Computed values

Task: estimate the r²SCAN result for BaGaBi (space group P3m1).
Answer: volume 34.0 Å³/atom

Task: estimate the r²SCAN result for AuPt3 (space group I4/mmm).
Answer: volume 15.8 Å³/atom

Q: What does MS-PBEl give for CuMgSr<sub>2</sub> (space group Cmmm, #65)?
A: The volume is 32.3 Å³/atom.

Q: What does r2SCANh give for RbNaZn₂Sb₂ (space group P-3m1, No. 164)?
A: The volume is 29.3 Å³/atom.